DFT results

| compound | space group | method | result |
|---|---|---|---|
| orthorhombic Mo2RhPt | Pmm2 | DFT-r2SCAN | ε′(633 nm) 11; imaginary part of the relative permittivity at 633 nm 34 |
| triclinic C12H12ClN3O5 | P-1 | DFT-HSE06 | calculated VBM–CBM gap 2.80 eV |